First-principles data

Compound & Symmetry & System & Theory & Result \\
\hline
Cu1 O3 Y1 & Pnma & - & r²SCAN+U+rVV10 & formation energy from the elements -2.3 eV/atom \\
Au1 Ga1 Mg1 & Pnma & - & r²SCAN & second-largest principal plasma energy ħω_p as a fraction of the largest 0.95; solar absorption efficiency of a flat surface 29 %; daylight transmittance at a film thickness of 10 nm 24 %; negative of the ratio of the real to the imaginary part of the permittivity at 300 nm 1.28; reflectivity at 300 nm 68 %; polarised reflectance contrast ΔR at 300 nm 9 points \\
WMo3As8Te8 & P3m1 & - & vdW-DF3-opt2 & cell volume per atom 25 Å3/atom \\
Ge3 Mg1 Te4 & Cm & temperature: 600, bands: hse06, carriers: holes, doping: 19 & perturbation theory (r²SCAN) & high-frequency dielectric constant ε$_∞$ used in the AMSET calculation 29.1 \\
C1 Mo2 Tc1 & R$\bar{3}$m & spin-orbit: if heavy & r²SCAN with the coupling to phonons & electronic heat capacity coefficient calculated with r2SCAN, after any correction for spin-orbit interaction 15.43 mJ/(mol K²) \\
Mg1 Sc3 Tc15 V1 Zr4 & P3m1 & - & PBEsol & incompressibility 212 GPa \\
In18O19 & Imm2 & temperature: 900, bands: hse06, carriers: electrons, doping: 19 & AMSET without the carriers' screening of phonons (r²SCAN's bands fitted to HSE06's, with spin-orbit coupling) & electron mobility at 900 K (AMSET) 28 cm²/Vs; electron mobility μ$_e$ at 900 K along the second-highest-mobility axis (AMSET) 20 cm²/Vs; fraction of electron scattering due to polar phonons in the pure crystal at 900 K 97 %; Fröhlich scattering rate for electrons in the pristine material at 900 K 250.8 per ps; electron mobility at n = 10¹⁹ cm⁻³ and 900 K (AMSET) 25 cm²/Vs; n-type electrical conductivity from AMSET at a carrier density of 10¹⁹ cm⁻³ and T = 900 K 40 S/cm \\
Ag1 Rb2 Se4 V1 & Fddd & - & the Bethe-Salpeter equation (on r²SCAN's bands) & lowest singlet exciton binding energy from the Bethe–Salpeter equation 0.818 eV; energy offset ΔE of the lowest optically bright exciton from the lowest singlet state 218 meV; offset above S$_1$ of the lowest singlet exciton that is not optically dark 206 meV; E(S$_1$) − E(T$_1$) 128.8 meV \\
Ge2 Sn1 Te3 & P3m1 & - & Boltzmann equation in r²SCAN+rVV10 & fraction of the phonon thermal conductivity carried by interband tunneling at room temperature (r2SCAN BTE) 6.00 %; average phonon broadening relative to mode frequency at room temperature from the BTE with the r2SCAN functional 2.60 % \\
As2 Co1 Fe1 & Pmn2$_1$ & - & r²SCAN & formation energy from the elements -0.1 eV/atom \\
SiB8O8F12 & P1 & - & r²SCAN & high-frequency relative permittivity 1.80; frequency of the lowest Γ-point optical mode 28 cm^-1; maximum phonon frequency ω$_{max}$ at Γ (with NAC) 1416 cm^-1 \\
ordered Ga$_{0.6}$Al$_{0.4}$As & C2 & - & HSEsol & cell volume per atom 22 Å3/atom \\